First-principles data

At the DFT-PBEsol level, neutral V_O in tetragonal chromium oxytrifluoride (CrOF3) in P41 (40-site supercell, all Δμ = 0 relative to the elemental phases) shows an E_form of 1.79 eV.

According to DFT-r2SCAN, TaNb5W4Mo4 in Amm2 has an average DOS within approximately ±0.4 eV of the Fermi level of 0.611 states/eV per atom and a mixing energy relative to Ta3W2Mo2 and Nb3W2Mo2 in the Fmmm structure of 1.017 meV atom⁻¹.

According to r2SCAN+D3(BJ), Ta_Hf (next to 3 Se and 3 Te) in trigonal Hf3TiSe4Te4 in P3m1 (substituted fraction x = 1/9) has a substitutional energy of 2.12 eV.

At the HSEsol level, Lu_Y in monoclinic Ba2YB2O6Cl in P21/m (substituted fraction x = 1/4) shows a computed widest DOS gap near the Fermi level E_F of 5.680 eV and a computed electronic gap between occupied and empty levels of 5.680 eV.

According to r2SCAN+D3(BJ)-ATM, trigonal Ru3RhPt in P3m1 has an average DOS within approximately ±0.4 eV of the Fermi level of 1.041 states/eV per atom.

According to DFT-PBEsol, Se_O in cubic magnesium dioxide (substituted fraction x = 1/32) has a substitutional energy of 3.12 eV.

According to r2SCAN+D3(BJ), Sb2S2Te in R-3m has a computed smallest direct gap of 0.971 eV.

According to DFT-PBEsol, P_S (next to 1 Mo and 2 Nb) in a sheet of NbMoS2Se2 (substituted fraction x = 1/12) has a substitutional energy of 1.92 eV.